Task: estimate the DFT (r2SCAN) result for an O atom (bonded to 3 In at 2.04 to 2.10 Å) (the lower in coupling of 2 such) in amorphous In-Ga-Zn oxide (In:Ga:Zn = 10:1:1) (defect-free, quenched sample 4) (remark: such values missed their lab check; a learned potential made the glass).
Answer: ¹⁷O quadrupole coupling constant (C_Q) 4.52 MHz and electric field gradient asymmetry parameter 0.31

Task: estimate the LAK on r2SCAN geometries result for an O atom (bonded to 4 In at 2.06 to 2.18 Å) in In2O3 in the amorphous phase (quenched structure 2, no defects) (remark: such values missed their lab check; a learned potential made the glass).
Answer: ¹⁷O quadrupole coupling constant (C_Q) 1.48 MHz